| Formula | Space group | Case | Functional | Remark | Result |
|---|---|---|---|---|---|
| orthorhombic yttrium indium oxide | - | +1.5% isotropic strain within the (001) plane | r2SCAN | - | energy relative to the unstrained cell 4.864 meV/atom; mean in-plane stress, positive in tension 3.946 GPa |
| InAl4NAs4 | R3m | on the lattice of InGa4NAs4 | r2SCAN | - | mean distance to the nearest neighbour 2.305 Å; mean distance from the Al site to its first shell of neighbours 2.386 Å |
| ScZrRhCu | F-43m, #216 | +0.75% isotropic strain within the (001) plane | PBEsol | - | volume 17 Å³/atom |
| LaZr5Al4 | P4/mmm, #123 | - | PBEsol | - | volume 20 Å³/atom |
| Au2AgZn | P4/mmm, #123 | at 12 GPa | AM05 | doubtful: the cells may differ in a second way, such as a distortion that only some of them made, so their differences needn't come from the stated change | density of states within about 0.2 eV of the Fermi level 0.277 states/eV per atom; mean Fermi velocity 10.02 10⁵ m/s |
| trichromium silicide (Cr3Si) | Fm-3m, #225 | [001] axis strained uniaxially by -1.6% | r2SCAN | doubtful | density of states within about 0.2 eV of the Fermi level 0.625 states/eV per atom; mean Fermi velocity 2.533 10⁵ m/s; spin polarisation near the Fermi level -99.97 %; largest spin moment on one atom 2.008 μB; energy relative to the unstrained cell 1.814 meV/atom; uniaxial stress, positive in tension -3.175 GPa |
| rocksalt titanium monocarbide | - | [111] axis strained uniaxially by +1% | LDA | - | density of states within about 0.2 eV of the Fermi level 0.154 states/eV per atom; mean Fermi velocity 5.358 10⁵ m/s; energy relative to the unstrained cell 1.327 meV/atom; uniaxial stress, positive in tension 4.483 GPa |
| Hf3Ti3MoW2Cu3 | Imm2, #44 | - | PBEsol | - | longitudinal speed of sound in a polycrystal 4.667 km/s; transverse speed of sound in a polycrystal 2.351 km/s; elastic Debye temperature 312.3 K |
| Mg2Zn2SeS3 | C2, #5 | - | PBEsol | - | formation energy -1.1 eV/atom |
| Sn2GeSi | P3m1, #156 | - | HSE06 | doubtful: it includes the strain energy of another functional's geometry | formation energy 0.1 eV/atom |
| Sc4IrAu | P4/mmm, #123 | in the Ti4IrAu lattice | PBEsol | - | mean distance to the nearest neighbour 2.683 Å; mean distance from the Sc site to its first shell of neighbours 2.873 Å |
| Co2NiAl | P4/mmm, #123 | [110] axis strained uniaxially by -3% | PBEsol+DMFT | - | largest lasting moment of a d shell in the paramagnet 0.805 μB; largest instantaneous moment of a d shell 1.572 μB; mass enhancement of the quasiparticles 2.227 |
| W2GaC | R3m, #160 | -1.2% isotropic strain within the (0001) plane | optB86b-vdW | - | density of states within about 0.2 eV of the Fermi level 0.597 states/eV per atom; mean Fermi velocity 3.923 10⁵ m/s |
| Ag2S3 | Fdd2, #43 | - | PET-OMat-S (machine-learned potential) | doubtful: it relaxed to a cell whose proportions differ from the given one's by over 8% | formation energy 0.0 eV/atom |
| Co2Ni3Ag | P4/mmm, #123 | -1.5% isotropic strain within the (001) plane | PBEsol | - | volume 11 Å³/atom |
| In4NP3 | Cm, #8 | - | r2SCAN | - | formation energy -0.2 eV/atom |